Simulation summary

| Crystal | Space group | Theory | Remark | Result | experimental value |
|---|---|---|---|---|---|
| MgCdTe2 | R3m | HSE06 | - | calculated E_g^dir 2.16 eV | - |
| NaYSi2N4 | #82 | r2SCAN | - | calculated E_g^dir 4.47 eV | - |
| Na2Y(CO3)2(OH) | #15 | r2SCAN | - | calculated E_g^dir 5.49 eV | - |
| ilmenite-type ZnTiO3 | R-3 | HSE06 | - | calculated E_g^dir 4.88 eV; D_calc 5.19 g/cm3; energy above the convex hull of competing phases 25 meV/atom | band gap 3.1 eV, density 5.16 g/cm³ |
| BaLuInTe4 | #62 | HSE06 | - | calculated E_g^dir 1.19 eV | - |
| KAlMo2O8 | #164 | PBE0 | - | calculated E_g^dir 6.37 eV; D_calc 3.32 g/cm3 | density 3.42 g/cm³ (directly measured density) |
| KBi2CuS4 | #11 | r2SCAN | - | calculated E_g^dir 0.76 eV | - |
| glaserite-type K3TmV2O8 | - | HSE06 | 4f levels left out | calculated E_g^dir 5.10 eV | - |
| Sr3H2(BH4)2F2 | #2 | r2SCAN | - | calculated E_g^dir 3.62 eV | - |
| Mg2PoTe | #122 | HSE06 | - | calculated E_g^dir 2.53 eV | - |
| ThZnPN | #129 | HSE06 | - | calculated E_g^dir 1.03 eV | - |
| Na2HgS2 | #72 | HSE06 | - | calculated E_g^dir 2.14 eV | - |